DFT results

Crystal; Symmetry; System; Theory; Result
ordered Mg0.5Zn0.25Cd0.25O; P-4m2; +2% strain applied along the [110] axis; PBEsol; "energy relative to the unstrained cell 0.830 meV/atom; uniaxial stress, positive in tension 1.132 GPa"
GaAlNAs; P3m1; -2% biaxial strain in the (0001) plane; PET-MAD-S 1.6 (machine-learned potential); "energy relative to the unstrained cell 7.816 meV/atom; mean in-plane stress, positive in tension -3.844 GPa"
2H-indium(III) arsenide; -; +1.5% isotropic strain within the (0001) plane; PBE; "energy relative to the unstrained cell 3.810 meV/atom; mean in-plane stress, positive in tension 1.517 GPa"
B4 magnesium selenide; -; +4.5% isotropic strain within the (11-20) plane; MACE-MPA-0 (machine-learned potential); "energy relative to the unstrained cell 26.00 meV/atom; mean in-plane stress, positive in tension 3.413 GPa"
AsClCuIn; I2_12_12_1; +1.2% isotropic strain within the (001) plane; PET-MAD-S 1.6 (machine-learned potential); "energy relative to the unstrained cell 1.049 meV/atom; mean in-plane stress, positive in tension 0.576 GPa"
spinel tricobalt tetraoxide; -; -1.5% isotropic strain within the (001) plane; PET-OMat-S (machine-learned potential); "energy relative to the unstrained cell 2.945 meV/atom; mean in-plane stress, positive in tension -3.403 GPa"
Ge2CO2; I-4m2; +1% biaxial strain in the (001) plane; PBE+D3; "energy relative to the unstrained cell 2.036 meV/atom; mean in-plane stress, positive in tension 2.612 GPa"
ordered Hf0.5Ti0.5Ge0.5Si1.5; C2; +1.2% isotropic strain within the (001) plane; PET-MAD-S 1.6 (machine-learned potential); "energy relative to the unstrained cell 3.474 meV/atom; mean in-plane stress, positive in tension 2.900 GPa"
titania(B); C2/m; +1.2% isotropic strain within the (010) plane; MACE-MPA-0 (machine-learned potential); "energy relative to the unstrained cell 2.720 meV/atom; mean in-plane stress, positive in tension 2.894 GPa"
HfO9Pb3Ti2; P-3m1; -2% isotropic strain within the (10-10) plane; PBE; "energy relative to the unstrained cell 8.659 meV/atom; mean in-plane stress, positive in tension -5.020 GPa"
ordered Cs0.5Rb0.5Cl; P4/mmm; -1% isotropic strain within the (001) plane; PET-MAD-S 1.6 (machine-learned potential); "energy relative to the unstrained cell 0.947 meV/atom; mean in-plane stress, positive in tension -0.463 GPa"
cesium trichlorocuprate(II) (CsCuCl3); C222_1; +1% isotropic strain within the (001) plane; SevenNet-0 (machine-learned potential); "energy relative to the unstrained cell 0.458 meV/atom; mean in-plane stress, positive in tension 0.248 GPa"
AlAsBN; P-6m2; (0001) biaxial strain, ε_∥ = +1%, ε_⊥ = 0; LDA; "energy relative to the unstrained cell 5.066 meV/atom; mean in-plane stress, positive in tension 5.343 GPa"
GeO6Si2; C2; applied [100]–[010] shear of +1.5%; PET-MAD-S 1.6 (machine-learned potential); "energy relative to the unstrained cell 0.298 meV/atom; shear stress 0.461 GPa"
HfMoN2; P-6m2; +1.6% biaxial strain in the (10-10) plane, other dimensions held; MACE-MPA-0 (machine-learned potential); "energy relative to the unstrained cell 11.52 meV/atom; mean in-plane stress, positive in tension 9.969 GPa"
ordered Sn0.5Ge1.5SiN4; Pm; -0.5% isotropic strain within the (001) plane; PBE; "energy relative to the unstrained cell 0.740 meV/atom; mean in-plane stress, positive in tension -1.428 GPa"
CuZr3; Pm-3m; -0.5% strain applied along the [111] axis; MEAM (force field); "energy relative to the unstrained cell 0.224 meV/atom; uniaxial stress, positive in tension -0.711 GPa"
cubic BaZrO3; Pm-3m; -0.5% uniaxial strain along [111]; rigid-ion Morse (force field); "energy relative to the unstrained cell 0.249 meV/atom; uniaxial stress, positive in tension -1.080 GPa"
ordered HfGa0.5Al0.5; Cmmm; +2% isotropic strain within the (010) plane; PET-OMAD-S (machine-learned potential); "energy relative to the unstrained cell 8.574 meV/atom; mean in-plane stress, positive in tension 3.441 GPa"
ordered Ga0.2Al0.8P; I-4m2; -0.5% isotropic strain within the (001) plane; PET-MAD-S 1.6 (machine-learned potential); "energy relative to the unstrained cell 0.406 meV/atom; mean in-plane stress, positive in tension -0.638 GPa"
Li2TaNbO6; R-3; +0.5% uniaxial strain along [11-20]; PBEsol; "energy relative to the unstrained cell 0.133 meV/atom; uniaxial stress, positive in tension 1.101 GPa"
AsIn7P6; Imm2; -1.5% strain along the [001] axis, no transverse cell relaxation; GFN1-xTB (tight binding); "energy relative to the unstrained cell 1.659 meV/atom; uniaxial stress, positive in tension -1.333 GPa"
paraelectric LN; R-3c; -1% isotropic strain within the (11-20) plane; PBE; "energy relative to the unstrained cell 2.385 meV/atom; mean in-plane stress, positive in tension -3.259 GPa"
ordered In0.25Ga0.25Al0.5N; P-42m; +1.6% strain applied along the [001] axis; PET-OMat-S (machine-learned potential); "energy relative to the unstrained cell 1.610 meV/atom; uniaxial stress, positive in tension 2.672 GPa"